Calculated properties

| formula | space group | case | theory | remark | enthalpy relative to the R3c phase [meV/atom] |
|---|---|---|---|---|---|
| cubic perovskite BiAlO3 | Pm-3m | at 2.5 GPa | DFT (PBE) | - | 59.16 |
| BiScO₃ (bismuth scandium oxide) | Pm3̄m | at 5 GPa | DFT (PBE) | doubtful: it includes the strain energy of another functional's geometry | 312.2 |